Computed values

| Compound | Space group | Functional | Remark | Result |
|---|---|---|---|---|
| Ba₃ZnON₂ | P4/mmm, #123 | r2SCAN with spin–orbit coupling | The undoped crystal's own electrons and holes change the coefficient by 10 μV/K or more up to 10¹⁸ per cm³ at 600 K and up to 10¹⁹ at 900 K, and the second set's often at heavier doping and lower temperature too. Those values, of which some even have their sign reversed, hang on the gap, and on giving electrons and holes the same relaxation time. r2SCAN usually makes a gap too narrow. HSE06 gives these bands a gap of 1.21 eV | intrinsic thermopower at 300 K with a scattering rate proportional to the density of states -408 μV/K; intrinsic thermopower at 600 K with a scattering rate proportional to the density of states -386 μV/K; intrinsic thermopower at 900 K with a scattering rate proportional to the density of states -323 μV/K |
| C2H6N4NaO4P | C2/c | r2SCAN+rVV10 | - | volume per atom 9.4 A^3/atom |